Calculated properties

Q: What does PBEsol give for NbZr3Si4 (niobium zirconium silicide) (Pmmm, #47) (lattice parameters set to NbTi3Si4 values)?
A: The average DOS within approximately ±0.2 eV of the Fermi level is 0.464 states/eV per atom.

Task: estimate the PBEsol result for CsCl-type MgAu.
Answer: average DOS within approximately ±0.2 eV of the Fermi level 0.282 states/eV per atom and ⟨vF⟩ 13.43 10⁵ m/s

Q: What does GW (G0W0@PBE) give for Al4SbAs3 (P-43m)?
A: The calculated band gap is 1.26 eV.

Q: What does r2SCAN give for Ba2OBr2 (Ibam)?
A: The average volume per atom is 31.8 Å³ per atom.

Task: estimate the GFN1-xTB (tight binding) result for TiS2 (titanium sulfide) (P-3m1, #164) (+1.5% isotropic strain within the (0001) plane) (remark: doubtful: it relaxed to a cell whose proportions differ from the given one's by over 8%).
Answer: average DOS within approximately ±0.2 eV of the Fermi level 0.409 states/eV per atom, ⟨vF⟩ 0.985 10⁵ m/s, energy relative to the unstrained structure 3.422 meV atom⁻¹ and mean in-plane normal stress in the tension-positive convention 1.788 GPa

Task: estimate the WC result for Fe6ZnSn intermetallic (P2/m, #10).
Answer: magnetization M 1.83 μB per atom

Q: What does PBEsol give for HgZnAu2Ca3Sr3 (Amm2, #38) ((001) in-plane biaxial strain of +2.4%, no out-of-plane cell relaxation)?
A: The average nearest-neighbour interatomic distance is 3.164 angstrom, the min. Au–1NN distance is 3.029 angstrom and the maximum distance from Au to its first-shell neighbors is 3.407 angstrom.

Q: What does PBEsol give for Y2AlGaO6 (yttrium aluminum gallium oxide) (R3, #146)?
A: The average volume per atom is 11.6 Å³ per atom.